Computed values

According to GGA-PBE, Mn₂Au₄ZnAl (P4/mmm, #123) has a crystallographic density Dx of 12.60 g/cc, a decomposition energy (negative if stable) of 11 meV per atom, an atomisation energy per atom of 3.25 eV per atom and a total DOS at the Fermi energy of 0.37 per eV per atom.